Compound, Case, Theory, Remark, "Segregation energy of the most favorable segregation site, with respect to an interstitial site in bulk MoSi₂ (negative for binding) [eV]"
interstitial C at the coincidence interface of tetragonal MoSi2(110) with O-terminated α-quartz SiO2(0001), "area per solute 1.59 nm², supercell with 9:7 surface cells, rotation angle 19°, in-plane strains in SiO₂ of 4.4% and 4%", DFT-PBEsol, "not checked against measurements; an idealized interface, with no sites tried inside the SiO2; the partner has distorted", -4.16